* Sr4ZrTi3O12 (I4mm), gap: own: r²SCAN with the gap of HSE06, with independent particles largest principal static electronic refractive index n(0) 2.13, Wemple–DiDomenico oscillator energy 7.9 eV